Crystal & Space group & Functional & Remark & Energy of mixing from ZrTiO4 and HfTiO4 in the Pmmm structure [meV/atom] \\
\hline
orthorhombic HfZrTi2O8 & Pmmm & r2SCAN & doubtful: the cell and its end members may not have kept one structure & 0.487 \\